Calculated properties

- amorphous HfO2 with 6.7 OH/nm², reaction [C4H9S]* + LaCp3 → C5H5* + [C4H9S]La(C5H5)2 (LaCp3 = tris(cyclopentadienyl)lanthanum) at a full inhibitor layer of butanethiol (bound by BuSH + OH* → C4H9S* + H2O; 3.3 per nm²), less one molecule per cell,, 1.19 nm² surface unit cell, gas-phase pressure of 10 Pa: transition-state theory on HSE06-D3(BJ)//r2SCAN+rVV10 (remark: not checked against measurements; no saddle was found; one patch of a glass that a learned potential made; the products lie above the transition state; with estimated vibrations) log10 of the net rate per site in s⁻¹, ignoring competing reactions (150 °C) -23.2, log10 of the net rate per site in s⁻¹, ignoring competing reactions (250 °C) -15.1, log10 of the net rate per site in s⁻¹, ignoring competing reactions (350 °C) -11.6
- amorphous SiO2 with 4.1 OH per nm², reaction C8H18O3P* + H2 → OctPO3H2 + H* at a full inhibitor layer of octylphosphonic acid (bound by OctPO3H2 + OH* → PC8H18O3* + H2O; 4.1 per nm²), 1.45 nm² cell, gas at 10 Pa: transition-state theory on r2SCAN+rVV10 (remark: this method missed its lab check on layers' densities and losses; one patch of a glass that a learned potential made; the reference surface relaxed to a lower form; the slab has a lower form) log10 of the rate constant of desorption of the gaseous product in s⁻¹ (250 °C) 9.0, log10 of the reaction probability per collision (250 °C) -18.2
- TiN(111), with a full layer of NH in the places of the next N, MoOCl4 adsorbed, 0.93 nm² cell: transition-state theory on rev-vdW-DF2//r2SCAN+rVV10 (remark: not checked against measurements; crowded by its periodic images; the adsorbed molecule is an ion) Arrhenius activation energy of molecular desorption (250 °C) 2.23 eV, log10 of the rate constant of molecular desorption in s⁻¹ (150 °C) -9.9, log10 of the rate constant of molecular desorption in s⁻¹ (250 °C) -4.8, log10 of the rate constant of molecular desorption in s⁻¹ (350 °C) -1.4, log10 of the rate constant of molecular desorption in s⁻¹ (450 °C) 1.1
- bare (110) face of tungsten, dimethylbis(methylcyclopentadienyl)hafnium adsorbed on a full inhibitor layer of aniline (bound by aniline → C6H6N* + ½ H2; 2.7 per nm²), in-plane cell area 1.48 nm²: rev-vdW-DF2//r2SCAN+rVV10 (remark: not checked against measurements) molecular adsorption energy (negative if bound) -0.75 eV